Calculated properties

LiScAlBiO₆ in R3 (under uniaxial strain of +1.5% in the [1-100] direction) was studied in HSE, where its calculated smallest direct gap equals 2.752 eV.